Computed values

organosilica glass (SiCOH) with Si:CH3 = 3:1 (model composition Si$_{30}$C$_{10}$O$_{55}$H$_{30}$), one CO molecule by r²SCAN+rVV10 (remark: not checked against measurements; the glass is a bond-switching model; in some cells the gas only turns or shifts at the saddle, or the top is approximate, as no saddle converged, or a lower site may be missing, or a lower path may be missing) -> barrier to diffusion (highest point of the easiest path through the glass, relative to the lowest site, median over 5 cells) 0.66 eV, barrier to diffusion with zero-point energy (highest point of the easiest path through the glass, relative to the lowest site, median over 5 cells) 0.68 eV
isolated N⁰–Sr⁰ atom pair, state: lowest found, energy reference: free atoms by scalar-relativistic LDA (remark: not checked against measurements) -> interaction energy (1 Å apart) 39.92 eV, interaction energy (1.1 Å apart) 22.83 eV, interaction energy (1.2 Å apart) 12.76 eV, interaction energy (1.3 Å apart) 6.761 eV, interaction energy (1.4 Å apart) 3.078 eV, interaction energy (1.5 Å apart) 0.739 eV
amorphous In-Ga-Zn oxide (In:Ga:Zn = 1:2:1), O atom (neighbours Ga at 1.86 Å (which has 4 O), Zn at 1.99 Å (4 O), In at 2.24 Å (5 O)), defect-free, quenched sample 3, 1 eV broadening, energy scale calibrated to ZnO's measured peak by r²SCAN with a full core hole (remark: such values missed their lab check; a learned potential made the glass) -> onset of the O K-edge absorption (where the cross-section reaches 0.25 Mb) 531.97 eV, centroid of the O K-edge absorption (over 528 to 548 eV) 538.06 eV, peak energy of the O K-edge absorption (1st of 3 peaks) 534.3 eV, peak energy of the O K-edge absorption (2nd of 3 peaks) 538.1 eV, peak energy of the O K-edge absorption (3rd of 3 peaks) 545.6 eV
HfO$_2$/SiO$_2$ on strained Si$_{0.75}$Ge$_{0.25}$(001) with the in-plane lattice constant of Si, Ge atom (bonded to 4 Si at 2.36 to 2.42 Å; 1.7 Å into the Si0.75Ge0.25 from the Si0.75Ge0.25/SiO2 interface at the channel's lower face) in a stack by HSE06 ΔSCF (remark: atoms' shifts narrowly missed their lab check; one small model of the interface; the alloy is an ordered stand-in) -> core-level Ge 2p binding-energy shift (relative to the mean line inside the Si0.75Ge0.25) 0.02 eV
rutile-type TiO$_2$, coherent (111) epilayer on RuO$_2$, Cm symmetry, axes referred to the ideal rutile cell, a ≤ b, monodomain, constant-strain response at 0 K by LDA (remark: the same calculation in r2SCAN+rVV10 missed its lab check; its symmetry isn't settled; r2SCAN+rVV10 missed a lab check of how strain shifts anatase's soft mode; undoped rutile TiO2 comes out much too soft) -> polarization induced by 1 MV/cm (normal to the film, in the softer sense) 27.92 μC/cm², energy density stored at 1 MV/cm (normal to the film, in the softer sense) 13.91 J/cm³
initially bare Mo(110), after adsorbing 3.6 Br per nm², reaction HBr(g) → Br(surface) + 1/2 H2(g), 0.84 nm² cell by RPBE//r²SCAN+rVV10 (remark: r2SCAN+rVV10 missed its lab check) -> mean reaction energy (from zero up to this coverage) -1.88 eV
oxygen vacancy near the a-ZrO$_2$/a-SiO$_2$ interface, 1.2 Å into the amorphous ZrO2 from interface 1, total charge 0, reaction: the O vacancy + H2 → 2 H on its cations by r²SCAN+rVV10 (remark: one path at one site in one model; the bonds that change differ from those named; the H2 is bound to the site; may include a change elsewhere in the stack; not checked against measurements) -> forward barrier 0.07 eV, reverse barrier 1.64 eV, reaction energy (final less initial state) -1.57 eV
AlN, interstitial Li atom, q = +1, defect density 1×10²⁰ cm⁻³, without phonon-carrier scattering, orientational average by r²SCAN + T-matrix and Boltzmann transport (remark: this method missed its lab check on dopants that give free carriers; the defect's scattering is probably a little low) -> reduction of the lattice thermal conductivity at 300 K 30 %, added thermal resistivity at 300 K 1.2 m K/kW
dissociative electron attachment to gas-phase SiFBr$_3$ yielding F⁻ and SiBr$_3$ by r²SCAN-D4//ωB97X-D3(BJ) (remark: not checked against measurements) -> thermochemical threshold energy at 0 K 2.93 eV
a free-standing (110) film of 6 cation layers cut from tetragonal (P42/nmc) HfO2, indexed on a 3.6 × 3.6 × 5.2 Å cell, with 4 H2O taken up on each face per 26 Å² cell by r²SCAN+rVV10 (remark: not checked against measurements) -> energy relative to the bulk monoclinic (P21/c) phase and free H2O at 0 K -194.5 meV per cation, energy of the crystal that it was cut from relative to the bulk monoclinic (P21/c) phase 127.8 meV per cation
β-Ga2O3 (C2/m), interstitial C, net spin 0 μB at charge +2 and 1 μB at charge +1 by r2SCAN (remark: one charge is never the lowest (negative U); from an extrapolated curve; such values missed their lab check) -> relaxation energy (charge +1, from the geometry of charge +2) 1.19 eV, Huang Rhys factor (charge +1, from the geometry of charge +2) 26
OH-terminated α-Al$_2$O$_3$(0001) with 15.3 bridging OH nm⁻², band of the O-H stretch of OH bonded to two Al (the higher in wavenumber of 2 such; 3 modes per cell) at the reacting site before the step O-H* + SiMe3Cl → O-SiMe3* + HCl, lateral cell size 1.4 nm² by rev-vdW-DF2 (remark: not checked against measurements) -> infrared intensity (per cell, field normal to the surface) 30 km/mol
rhombohedral RhF$_3$ (R-3c) by optB88-vdW//rev-vdW-DF2 (remark: not checked against measurements) -> energy of formation -1.7 eV/atom; vs experiment: formation enthalpy -143.6 kcal/mol (298 K)
BF3 adsorbed on bare cubic TaN(100), distorted, coverage 0.65 per nm², intact by r²SCAN+rVV10 (remark: the thin slab distorts; the surface is metastable, as it has a lower form) -> shortest bond from adsorbate F to surface Ta 2.22 Å, shortest bond from adsorbate B to surface N 1.50 Å, largest change in B-F bond length on adsorption 0.179 Å
reaction NiCl* + H* → Ni* + HCl* on Ni-terminated δ-Ni2Si(100) (axes b < a < c) by harmonic transition-state theory on rev-vdW-DF2 (remark: this method missed its lab check on barriers; the saddle is mainly another motion than the bond's breaking) -> log10 of the forward rate constant in s⁻¹ (200 °C, per site at unit coverages) 0.2, log10 of the forward rate constant in s⁻¹ (300 °C, per site at unit coverages) 2.6, log10 of the forward rate constant in s⁻¹ (400 °C, per site at unit coverages) 4.3, log10 of the backward rate constant in s⁻¹ (300 °C, per site at unit coverages) 12.1
2×1 reconstruction of the clean Si(001) surface, reaction PCl3(g) → PCl2* + Cl* (dissociative adsorption; the two halves go to opposite ends of two neighbouring dimers) at whichever two nearby dimer atoms give the lowest path (bare Si and bare Si), 2.36 nm² slab cell by transition-state theory on r²SCAN+rVV10 (remark: this method missed its lab check on barriers) -> log10 of the rate constant of crossing the barrier in s⁻¹ (from the adsorbed state, 800 °C) 10.8, log10 of the rate constant of crossing the barrier in s⁻¹ (from the adsorbed state, 1000 °C) 11.1
one Al atom on a substrate-free 1T-HfSe$_2$ single layer with an isolated Se vacancy in the upper atomic plane of Se by rev-vdW-DF2 on r²SCAN+rVV10 geometries (remark: not checked against measurements; assumes that the spin changes freely) -> barrier to pass through the sheet from where it lands (from above) 1.58 eV, barrier to pass through the sheet from where it lands (from below) 1.27 eV
isolated Ba⁰–Os⁰ atom pair, state: lowest found, energy reference: free atoms by scalar-relativistic LDA (remark: not checked against measurements) -> interaction energy (0.9 Å apart) 512.1 eV, interaction energy (1 Å apart) 318.1 eV, interaction energy (1.1 Å apart) 197.7 eV
CH$_3$N(C)CH$_2$CH$_2$N(CH)CH$_3$(a) → CH$_3$N(C)CH$_2$CH$_2$NCH$_3$(a) + CH(a), NiAl(110), Al/Ni termination by rev-vdW-DF2 -> N-C distance in the transition state (breaking bond) 2.14 Å, magnitude of the transition state's imaginary frequency (rigid slab) 204 cm-1, net Bader charge on the adsorbate in the transition state -2.02 e, zero-point correction to the forward barrier -0.09 eV
Ge, interstitial O atom next to N at a substitutional site, at the measured lattice, charge -1, atom: O with 2 Ge at 1.77 to 1.81 Å, part of the defect by r2SCAN -> Bader charge of O (ground state) -1.21 e
a shorted capacitor of polar (Pca21) Hf0.5Zr0.5O2 (001) between Ir(001) electrodes, 8 cation planes thick, ordered alloy, fcc Ir strained to fit the film, abrupt single-domain model, polarization counted from cubic fluorite by RPBE on r²SCAN+rVV10 geometries (remark: not checked against measurements; the electrode is strained by up to 7.4%; an electrode reconstructed) -> out-of-plane electric field in the film (negative if it opposes the polarization) 2.6 MV/cm
BuSH adsorbed on α-cristobalite SiO2(101) with 4.9 single silanols per nm², molecular adsorption, coverage 0.61 nm⁻² by HSE06-D3//r²SCAN+rVV10 (remark: the same calculation in r2SCAN+rVV10 missed its lab check) -> adsorption energy (negative if bound) -0.78 eV
the gas-phase dissociative ionization e⁻ + GeMe3(Me-amd) → GeMe2(Me-amd)⁺ + CH3 + 2 e⁻, Me-amd: N,N'-dimethylacetamidinato by r²SCAN-D4//ωB97X-D3(BJ) (remark: not checked against measurements) -> thermochemical threshold energy at 0 K 7.49 eV
gas-phase dissociative ionization e⁻ + AlH(NHtBu) → Al(NHtBu)⁺ + H + 2 e⁻ by ωB97M-V//ωB97X-D3(BJ) (remark: not checked against measurements) -> thermochemical threshold energy at 0 K 9.49 eV
a bilayer of α-In2Se3 (fourfold side down) on α-In2Se3 (fourfold side up) in AcBbA BcCaB stacking, sites lettered from the bottom, anions in capitals, in an applied vertical field D/ε0, positive upward, atoms held fixed, steps are vacuum above minus below, without the applied field's own drop by HSE06 on r²SCAN+rVV10 geometries (remark: not checked against measurements) -> electrostatic potential step at -2 V/nm -3338.4 mV, electrostatic potential step at 0 V/nm 1.3 mV, electrostatic potential step at 2 V/nm 3340.9 mV
gaseous GeCl2(NMe3), name: dichloro(trimethylamine)germanium by binary-encounter-Bethe (BEB) theory on Hartree-Fock orbitals with an ωB97M-V threshold (remark: not checked against measurements) -> total electron-impact ionization cross section at 10 eV 0.270 Å², total electron-impact ionization cross section at 12 eV 0.877 Å², total electron-impact ionization cross section at 15 eV 2.99 Å², total electron-impact ionization cross section at 20 eV 7.33 Å², total electron-impact ionization cross section at 30 eV 13.7 Å², total electron-impact ionization cross section at 50 eV 18.8 Å²
CH$_2$COH adsorbed on the Ir(111) surface by rev-vdW-DF2 (remark: this method missed its lab check) -> formation energy (against CH4(g), H2O(g) and H2(g)) 1.58 eV
2H-MoS$_2$ (P6$_3$/mmc), Ca-on-Mo substitution by DD-RSH-CAM (remark: this charge state isn't settled) -> distance from the Ca atom to its nearest neighbour, S (charge -4) 2.57 Å, displacement of the Ca atom from the lattice site (charge -4) 0.02 Å
an O vacancy with 2 N in place of 2 O beside it near the interface of amorphous SiO2 on amorphous InGaZnO4, 0.8 Å into the amorphous InGaZnO4 from interface 1 by r2SCAN (remark: one site in one model; a metastable level in HSE06; includes a wider rearrangement of the stack; an unsure charge correction; the same calculation in HSE06 missed its lab check) -> transition level above valence band of amorphous InGaZnO4 (+3/+2) 1.19 eV, transition level above valence band of amorphous InGaZnO4 (+2/+1) 0.00 eV
orthorhombic Lu$_2$AlSi$_2$ (Immm), structure optimized with r2SCAN, axes chosen so that c > b > a by LAK -> product ρλ of resistivity and mean free path (constant mean free path, along a) 18.2 ×10⁻¹⁶ Ω m², product ρλ of resistivity and mean free path (constant mean free path, along b) 9.37 ×10⁻¹⁶ Ω m², product ρλ of resistivity and mean free path (constant mean free path, along c) 25.8 ×10⁻¹⁶ Ω m², product ρλ of resistivity and mean free path (constant mean free path, from the conductivity's mean over directions) 15.0 ×10⁻¹⁶ Ω m²
non-crystalline InGaZnO$_4$ formed by cooling at 270 kelvin per picosecond, O atom (bonded to 3 In; 2.48 Å from the defect) at an O vacancy holding two H (charge +2; as one H on metal and a hydroxyl; the missing O was bonded to 2 In and 1 Ga; nearest metals Ga at 1.8 Å, In at 2.4 Å, Zn at 2.9 Å, In at 3.0 Å and In at 3.7 Å) by r2SCAN (remark: such values missed their lab check; a learned potential made the glass) -> quadrupole coupling C_Q of ¹⁷O 5.23 MHz, field-gradient asymmetry η 0.10
O interstitial in amorphous In-Ga-O (In:Ga = 1:5), at a site where it rests at charge 0 as a peroxide ion, with O bonded to Ga at 1.88 Å, In at 2.13 Å, and O bonded to Ga at 1.86 Å, Fermi level at the conduction band minimum, against ½O2 by r2SCAN (remark: a learned potential made the glass; not checked against measurements, and a related check on crystals missed; a single hole may be bound too weakly; one site in one model) -> formation energy (charge -1) -0.04 eV